RPBE gives the (111) gamma′-Ni₄N surface a specific surface energy of 1.44 J m⁻².
r²SCAN predicts that the (100) Ba₃Sc₂Te₂O₁₂ surface in P4₂/mcm has a specific surface energy of 1.14 J m⁻².
r²SCAN gives the (11-20) SrAl₂ThO₆ surface in R32 a specific surface energy of 1.47 J m⁻².
r²SCAN gives the (21-30) IrB surface in P-6m2 a specific surface energy of 2.17 J m⁻².
r²SCAN gives the (111) surface of MgPdSn in F-43m a specific surface energy of 0.93 J m⁻².
r²SCAN predicts that the (111) PbIn₁₆Se₇S₁₆ surface in Cmm2 has a specific surface energy of 0.33 J m⁻².
r²SCAN predicts that the (01-11) ZnTiN₂ surface in P3m1 (remark: may be polar) has a specific surface energy of 1.52 J m⁻².
r²SCAN predicts that the (011) surface of LiSrLaTeO6 in Pc has a specific surface energy of 0.88 J m⁻².
r²SCAN predicts that the (100) GdDy₃Ni₄ surface in Pm has a specific surface energy of 1.30 J m⁻².
r²SCAN gives the (111) surface of Ba2GaSbO6 in Fm-3m a specific surface energy of 1.30 J m⁻².
r²SCAN+rVV10 gives the (132) Li₂Ca₆Mg₃ZrS₁₂ surface in C2/m a specific surface energy of 0.59 J m⁻².
r²SCAN predicts that the (20-1) Pb₃CdRu₄O₁₄ surface in C2 has a specific surface energy of 0.94 J m⁻².
r²SCAN+rVV10 gives the (010) Cs₅Ba₄Nb₄O₁₆ surface in Cmmm a specific surface energy of 0.07 J m⁻².
r²SCAN gives the (10-11) surface of TaMoC2 in P63/mmc a specific surface energy of 2.65 J m⁻².
r²SCAN predicts that the (110) Ba₃Al₁₂S₂₀ surface in Pm has a specific surface energy of 0.53 J m⁻².
r²SCAN gives the (0001) surface of LaPt2Al in P63/mmc a specific surface energy of 1.29 J m⁻².
r²SCAN predicts that the (010) Ti₂ON₂ surface in P1 has a specific surface energy of 1.41 J m⁻².
r²SCAN+rVV10 gives the (100) surface of CsRbPdGe2 in P42/mcm a specific surface energy of 0.18 J m⁻².
r²SCAN gives the (111) surface of CaCu5V2O12 in Pn-3 a specific surface energy of 0.96 J m⁻².
GGA-PBEsol predicts that the (01-12) surface of Ba2Cu2Te in R-3m has a specific surface energy of 0.51 J m⁻².
r²SCAN predicts that the (301) K₂CuSbSe₄ surface in I-4 (remark: may be polar) has a specific surface energy of 0.27 J m⁻².
r²SCAN predicts that the (001) surface of MgGa2SiAs4 in I-42m has a specific surface energy of 0.86 J m⁻².
r²SCAN gives the (100) ZnS₂ surface in Pa-3 a specific surface energy of 0.31 J m⁻².
r²SCAN+rVV10 gives the (02-21) SnCN₂ surface in R-3m (remark: perhaps lowered by a distortion) a specific surface energy of 0.32 J m⁻².